Computed values

crystal & symmetry & case & method & remark & result \\
\hline
Ta$_{2}$CrMn$_{2}$Fe & C2/m, no. 12 & - & r²SCAN & doubtful & density of states within about 0.2 eV of the Fermi level 0.754 states/eV per atom; spin polarisation near the Fermi level 7.65 %; largest spin moment on one atom 2.308 μB \\
TaRh & P2$_{1}$/m, no. 11 & - & HSE06 & - & density of states within about 0.2 eV of the Fermi level 0.506 states/eV per atom; mean Fermi velocity 5.852 10⁵ m/s \\
TaW$_{4}$ & I4/mmm, no. 139 & - & r2SCAN+SOC & - & density of states within about 0.2 eV of the Fermi level 0.321 states/eV per atom \\
NbRuMo$_{2}$ & Imm2, no. 44 & - & optB88-vdW & - & density of states within about 0.2 eV of the Fermi level 1.011 states/eV per atom; mean Fermi velocity 3.821 10⁵ m/s \\
SrPdP & P$\bar{6}$m2, no. 187 & - & PBEsol & - & density of states within about 0.2 eV of the Fermi level 0.424 states/eV per atom; mean Fermi velocity 6.419 10⁵ m/s; shear modulus (Hill average) 36.74 GPa; Young's modulus (Hill average) 96.00 GPa; elastic constant C11 163.6 GPa; elastic constant C12 90.47 GPa \\
EuMn$_{2}$Bi$_{2}$ & P$\bar{3}$m1, no. 164 & - & HSE06 & not the ground state & density of states within about 0.2 eV of the Fermi level 0.051 states/eV per atom; spin polarisation near the Fermi level -48.54 %; shear modulus (Hill average) 22.68 GPa; Young's modulus (Hill average) 56.86 GPa; elastic constant C11 72.46 GPa; elastic constant C12 26.20 GPa \\
D022 VNi$_{3}$ & I4/mmm, no. 139 & uniaxial strain ∥ [001]: +0.8% & WC & - & density of states within about 0.2 eV of the Fermi level 0.677 states/eV per atom; mean Fermi velocity 2.712 10⁵ m/s \\
MgPt2Si2 & C2/m & - & r²SCAN & - & density of states within about 0.2 eV of the Fermi level 0.259 states/eV per atom; Drude plasma energy (mean over directions) 4.539 eV; resistivity times mean free path, ρλ (mean over directions) 17.69 10⁻¹⁶ Ω m² \\
Lu$_{3}$Ni$_{2}$Au & P4/mmm, no. 123 & - & r²SCAN & - & density of states within about 0.2 eV of the Fermi level 0.615 states/eV per atom \\
Zn2Ge2Bi3As & C2 & on the lattice of Zn2Sn2Bi3As & HSEsol+SOC & - & density of states within about 0.2 eV of the Fermi level 0.077 states/eV per atom \\
CaInSeS & R3m, no. 160 & - & TM & - & density of states within about 0.2 eV of the Fermi level 0.700 states/eV per atom; mean Fermi velocity 2.375 10⁵ m/s \\
RhCu$_{5}$ & Cmmm, no. 65 & - & r2SCAN+SOC & - & density of states within about 0.2 eV of the Fermi level 0.439 states/eV per atom \\
MoSbBi & I4/mmm, no. 139 & at 4 gigapascals & rVV10 & doubtful & density of states within about 0.2 eV of the Fermi level 0.571 states/eV per atom \\
MgPd$_{3}$Cu$_{2}$ & P$\bar{3}$m1, no. 164 & - & WC & - & density of states within about 0.2 eV of the Fermi level 0.222 states/eV per atom \\
Nb$_{5}$Mo$_{3}$ & P4/mmm, no. 123 & biaxially strained by +2% in the (100) plane, cell otherwise fixed & PBEsol & - & density of states within about 0.2 eV of the Fermi level 0.815 states/eV per atom; energy relative to the unstrained cell 20.70 meV/atom; mean in-plane stress, positive in tension 9.386 GPa \\
Ta3ZrC4 & Pmmm & - & LDA & - & density of states within about 0.2 eV of the Fermi level 0.321 states/eV per atom \\
ZrInZn$_{2}$ & I$\bar{4}$m2, no. 119 & - & HISS & - & density of states within about 0.2 eV of the Fermi level 0.601 states/eV per atom; mean Fermi velocity 5.462 10⁵ m/s \\
Ta$_{3}$CN$_{2}$ & P$\bar{6}$2m, no. 189 & - & WC & - & density of states within about 0.2 eV of the Fermi level 0.457 states/eV per atom \\
TiZrTa$_{2}$Si$_{2}$ & I4mm, no. 107 & - & LDA & - & density of states within about 0.2 eV of the Fermi level 0.491 states/eV per atom \\
NaCl-type gallium(II) telluride & - & - & revTPSS & - & density of states within about 0.2 eV of the Fermi level 0.394 states/eV per atom; mean Fermi velocity 11.56 10⁵ m/s \\
CsCl-type CoGa & - & (111) in-plane biaxial strain of +2% & HSE06 & - & density of states within about 0.2 eV of the Fermi level 0.287 states/eV per atom; mean Fermi velocity 3.943 10⁵ m/s; energy relative to the unstrained cell 10.80 meV/atom; mean in-plane stress, positive in tension 7.343 GPa \\
TiZrTaSe$_{6}$ & P3m1, no. 156 & - & rVV10 & - & density of states within about 0.2 eV of the Fermi level 0.424 states/eV per atom \\
HfZrNi$_{4}$B$_{4}$ & Cmmm, no. 65 & - & r2SCAN+SOC & - & density of states within about 0.2 eV of the Fermi level 0.512 states/eV per atom \\
Y$_{2}$CuZnP$_{2}$O$_{2}$ & P$\bar{4}$m2, no. 115 & cell parameters taken from Y$_{2}$CuZnAs$_{2}$O$_{2}$ & PBEsol+U & - & density of states within about 0.2 eV of the Fermi level 0.205 states/eV per atom \\
CaLiIn5 & P4/mmm & - & WC & - & density of states within about 0.2 eV of the Fermi level 0.488 states/eV per atom \\
Mo$_{3}$Rh & Pm$\bar{3}$n, no. 223 & cell parameters taken from Nb$_{3}$Rh & PBEsol & - & density of states within about 0.2 eV of the Fermi level 1.489 states/eV per atom \\
Ti$_{2}$PtS$_{4}$Se$_{2}$ & P3m1, no. 156 & - & optB88-vdW & - & density of states within about 0.2 eV of the Fermi level 0.206 states/eV per atom \\
CaLaCoGa & F$\bar{4}$3m, no. 216 & - & rSCAN & not the ground state & density of states within about 0.2 eV of the Fermi level 0.646 states/eV per atom; mean Fermi velocity 3.876 10⁵ m/s; spin polarisation near the Fermi level 2.41 %; largest spin moment on one atom 1.709 μB \\
Er$_{3}$InC & Pm$\bar{3}$m, no. 221 & cell parameters taken from Er$_{3}$InO & r²SCAN & - & density of states within about 0.2 eV of the Fermi level 0.761 states/eV per atom; spin polarisation near the Fermi level -84.66 %; largest spin moment on one atom 2.902 μB \\
In$_{2}$Ga$_{2}$N$_{3}$Sb & R3m, no. 160 & at 16 gigapascals & AM05 & doubtful & density of states within about 0.2 eV of the Fermi level 0.272 states/eV per atom \\
Ca$_{2}$Ga$_{2}$In & Immm, no. 71 & - & HSEsol & - & density of states within about 0.2 eV of the Fermi level 0.485 states/eV per atom \\
PbGe & Pmm2, no. 25 & cell parameters taken from SnGe & AM05 & - & density of states within about 0.2 eV of the Fermi level 0.177 states/eV per atom \\